DFT results

single Mo adatom on the Cu(111) surface alloy with 25 at.% Ta in the outermost layer by r2SCAN+rVV10 (remark: this method missed its lab check on metal adatoms; functionals disagree on its spin; the added element's arrangement is assumed; one such structure, met by chance) => ΔE_ads relative to the free atom, after incorporation into or rearrangement of the surface -4.359 eV